compound  symmetry  case  method  computed bandgap [eV]
dimanganese nitride  Pbcn  spins ferromagnetic  DFT-LDA  0.00